formula; symmetry; case; functional; remark; result
gas-phase dissociative electron attachment e⁻ + W(OMe) → W + OCH3⁻; -; -; B2GP-PLYP-D3(BJ)//ωB97X-D3(BJ); "not checked against measurements; includes a large, rough spin-orbit shift; a ground state's spin is unsure"; thermochemical threshold energy at 0 K 2.73 eV
(2×1)-reconstructed Ge(100) surface with each dimer capped by one OH and one H and all OH on the same side of the row; -; "band of the torsion of CH3 bonded to C (mixed with the skeletal bend at N bonded to two C and Hf; 2 modes per cell) at the reacting site after the step O-H* + Hf(NEtMe)4 → O-Hf(NEtMe)3* + HNEtMe, 1.3 nm² supercell"; PBEsol; the product may have lower forms; harmonic wavenumber (intensity-weighted mean) 302 cm-1
gas-phase dissociative ionization e⁻ + Nb(OEt)2 → Nb(OEt) + OEt⁺ (rearranged) + 2 e⁻; -; -; PBE0-D3(BJ)//ωB97X-D3(BJ); not checked against measurements; thermochemical threshold energy at 0 K 11.36 eV
gas-phase reaction Al(C2H5)2Cl → Al(C2H5) + CH3CH2Cl; -; -; RPBE//PBE0-D3(BJ); not checked against measurements; reaction enthalpy at 298 K 292.4 kJ/mol
isolated system of one neutral sodium atom and one neutral xenon atom; -; lowest electronic state found, unrestricted calculation; scalar-relativistic r2SCAN; spin-contaminated, so the true ground state's may differ; net number of unpaired spins (0.6 Å apart) 1
InGaZnO4 (amorphous, low density, 4.75 g/cm³); -; "Ga atom (bonded to 4 O; 3.68 Å from the defect) at an O vacancy (charge +2; the missing O was bonded to 3 In; nearest metals In at 2.2 Å, In at 2.3 Å, In at 2.6 Å, Ga at 3.3 Å and Zn at 3.7 Å)"; HSE06 on r2SCAN geometries; "such values missed their lab check; a learned potential made the glass; includes a lasting rearrangement of the glass"; quadrupole coupling C_Q of ⁷¹Ga 13.2 MHz
the reaction SiFI2* → SiFI* + I* on Ru/Si-terminated CsCl-type RuSi(110); -; -; r2SCAN+rVV10//rev-vdW-DF2; the same calculation in rev-vdW-DF2 missed its lab check; activation barrier from the adsorbed reactant 0.35 eV
the gas-phase dissociative ionization e⁻ + HfCp(OMe)3 → Hf(OMe)3 + Cp⁺ + 2 e⁻; -; -; B2GP-PLYP-D3(BJ)//ωB97X-D3(BJ); not checked against measurements; thermochemical threshold energy at 0 K 12.47 eV
gas-phase dissociative ionization e⁻ + SiMe3(NMe2) → SiMe3⁺ + NMe2 + 2 e⁻; -; -; r2SCAN-D4//ωB97X-D3(BJ); not checked against measurements; thermochemical threshold energy at 0 K 9.99 eV
CH3CHO adsorbed on Co/Si-terminated CoSi2(110); -; -; rev-vdW-DF2; -; "zero-point energy change on adsorption 0.08 eV; net Bader charge on the adsorbate -1.36 e; work function change on adsorption (one adsorbate per 1.21 nm²) -0.16 eV; highest harmonic wavenumber of the adsorbate 3006 cm-1"
iPr-amd* + CH3CH2OH* → HiPr-amd* + CH3CH2O* on the Cu(111) surface; -; HiPr-amd: N,N'-diisopropylacetamidine, iPr-amd: N,N'-diisopropylacetamidinate; r2SCAN+rVV10//rev-vdW-DF2; not checked against measurements; reaction energy (each species adsorbed separately) -0.31 eV
MgO (magnesium monoxide); Fm-3m; V_Mg–V_O center, charge +1, spin 1/2, about C4v symmetry, nucleus: O with 5 Mg at 2.02 to 2.06 Å, 3.07 Å from the atom with the most spin, mean of 4 alike; DD-PBE0 on HSE06 geometries; -; "isotropic ¹⁷O hyperfine coupling a -2.58 MHz; axial ¹⁷O hyperfine coupling b (A∥ = a + 2b) -3.08 MHz; quadrupole coupling eQVzz/h of ¹⁷O -0.87 MHz; net spin on the atom (in its Voronoi cell) 0.016 electrons"
bare TiN(100) slab; -; "MoF6 adsorbed on a full inhibitor layer of ethanol (bound by EtOH → C2H5O* + ½ H2; 6.7 per nm²), less one molecule per cell,, 1.78 nm² surface unit cell"; transition-state theory on optB88-vdW//r2SCAN+rVV10; "not checked against measurements; with estimated vibrations"; "Arrhenius activation energy of molecular desorption (400 °C) 3.67 eV; log10 of the rate constant of molecular desorption in s⁻¹ (250 °C) -17.7; log10 of the rate constant of molecular desorption in s⁻¹ (400 °C) -9.7; log10 of the rate constant of molecular desorption in s⁻¹ (550 °C) -4.7"
gas-phase EI fragmentation pathway CrOF4 + e⁻ → CrF4 + O⁺ + 2e⁻; -; -; B2GP-PLYP-D3(BJ)//ωB97X-D3(BJ); not checked against measurements; thermochemical threshold energy at 0 K 16.92 eV
monoclinic HfO2; P21/c; interstitial O next to interstitial O, charge +1, spin 1/2, about C1 symmetry, nucleus: O with 3 Hf at 2.07 to 2.13 Å and 1 O at 2.20 Å, 2.2 Å from the atom with the most spin; HSE06; -; "principal ¹⁷O hyperfine value (smallest in size) -2.39 MHz; principal ¹⁷O hyperfine value (middle in size) -2.74 MHz; principal ¹⁷O hyperfine value (largest in size) -94.1 MHz; core-polarization part of the isotropic ¹⁷O hyperfine coupling 25.9 MHz"
F-modified Cl-Si(111) (originally one Cl on each top Si, 7.8 F/nm² in place of Cl); -; recoil ejection of SiF from the surface, center-of-mass impulse on SiF along the outward normal, with its Si atom 1.61 Å below the highest atom and 3 Si-Si bonds to the substrate, cell area 1.15 nm², T = 0 K; r2SCAN molecular dynamics; not checked against measurements; "outward kinetic energy left to the SiF once it has escaped (estimated after a recoil of 7.584 eV) 0.35 eV; outward kinetic energy left to the SiF once it has escaped (estimated after a recoil of 8.812 eV) 1.76 eV"
W (wolfram); Im-3m; hop of a single Sb impurity into an adjacent W vacancy, jump vector (0.5, 0.5, 0.5) in fractional coordinates, jump length 2.74 Å; r2SCAN + a wind-force scattering model; "this method missed its lab check; its sign is often wrong in transition metals"; electron-wind coefficient K, the wind's effective charge times the resistivity (negative if pushed along the electron flow) (current along the jump) 60 μΩ cm
bare Ru(0001); -; "Ru atom (in C10H9Ru; bonded to 8 C, and to 3 Ru of the surface) of reacted RuCp2 (split into C10H9Ru (on Ru) and H (on Ru)), coverage 0.99 per nm²"; PBEsol ΔSCF on r2SCAN+rVV10 geometries; "not checked against measurements; other products may be lower; less sure for a transition metal in a compound"; core-level Ru 3d5/2 binding-energy shift (relative to Ru bonded to 10 C in gaseous RuCp2, after adding the adsorbate-free surface's work function) -0.50 eV
amorphous SiO2 of ordinary density, built by bond switching; -; one Ne atom, at one cell's lowest site, centred 3.09 Å from the nearest atom of the undisturbed glass, closest contact Ne to O 3.09 Å; r2SCAN on r2SCAN+rVV10 geometries; "not checked against measurements; the glass is a bond-switching model"; solution energy (from the free gas, negative if bound) -0.07 eV
Pca2₁ Hf0.5Zr0.5O2 with 6.25% La on cation sites, compensated by vacancies on 1.56% of O sites; -; fully relaxed at zero stress, one Hf15Zr15La2O63 special quasirandom structure, uniform switching path that exchanges the polar and spacer layers; r2SCAN+rVV10; "this method missed its lab check; real films switch at far lower fields"; "intrinsic coercive field from the path's steepest slope (forward) 11.0 MV/cm; intrinsic coercive field from the path's steepest slope (backward) 5.1 MV/cm"
anatase (titanium(IV) oxide); -; Ni_Ti, under the most favourable growth conditions for the dopant, Δμ_Ni = -1.38 eV and Δμ_Ti = -7.8 eV relative to the elemental phases; r2SCAN with HSE06 band edges; "the defect may not keep this charge in a larger cell; not checked against measurements"; formation energy with Fermi level at valence band top (charge +4) -0.23 eV
elementary step H2O(ads) + I(ads) → HI(ads) + OH(ads) on θ-CuAl2(001) with Al termination; -; -; RPBE//rev-vdW-DF2; not checked against measurements; reaction energy (each species adsorbed separately) 0.53 eV
amorphous In-Ga-Zn oxide (In:Ga:Zn = 2:3:1); -; "O atom (bonded to 2 In and 1 Ga; 2.56 Å from the defect) at an O vacancy holding one H (charge +1; as H on metal; the missing O was bonded to 1 In and 2 Ga; nearest metals Ga at 2.0 Å, In at 2.0 Å, Ga at 2.4 Å, Ga at 3.5 Å and Zn at 3.5 Å)"; HSE06 on r2SCAN geometries; "such values missed their lab check; a learned potential made the glass"; quadrupole coupling C_Q of ¹⁷O 4.92 MHz
individual Cu adatom on Ir(111) at +1.5% (tensile) in-plane biaxial strain; -; -; transition-state theory on PBEsol with r2SCAN+rVV10's prefactor; "not checked against measurements; only a scale, as the barrier is under 3 kT"; rate per path of hopping in the easiest direction (400 °C) 1.3e+11 s⁻¹